Simulation summary

At the r2SCAN level, ZnGeSb₂ (P-4m2) shows a mean atomic volume of 28 A^3/atom.
According to derived from the RPA on the spins' coupling (on r²SCAN+U's orbitals), MoLiO₂ (Fd-3m) has a RPA stabilization energy of the lowest antiferro- or ferrimagnetic order over FM of 430 meV per magnetic atom.